Simulation summary

* tetragonal Ag3 V2 Zn1 [P4/mmm]: r2SCAN+rVV10 (remark: not the ground state; doubtful) formation energy 0.32 eV per atom
* rhombohedral Ge1 Pd3 Sr2 [R-3m]: HISS density of states within about 0.2 eV of the Fermi level 0.284 states/eV per atom
* cubic ordered NiSn$_{1.25}$Ge$_{0.75}$ [P-43m]: MACE-MPA-0 (machine-learned potential) volume 19.0 Å³ per atom
* D022 VNi$_3$, +1.6% [001] uniaxial strain: CHGNet 0.3.0 (machine-learned potential) (remark: without LO-TO splitting) highest zone-center phonon 191 cm⁻¹
* monoclinic Al1 O7 Si2 Y1 [C2]: PBEsol (remark: doubtful) hole mass (harmonic mean over directions) 2.546 m_e
* orthorhombic Pd2 Re1 [Cmcm]: CHGNet 0.3.0 (machine-learned potential) lowest optical phonon at the zone centre (negative if imaginary) 71.58 cm⁻¹
* orthorhombic Hf2 N1 Ti1 [Cmmm]: HSE06 lowest optical phonon at the zone centre (negative if imaginary) 97.67 cm⁻¹
* monoclinic Cl1 Cs5 F4 [C2/m]: r2SCAN volume 30.0 Å³ per atom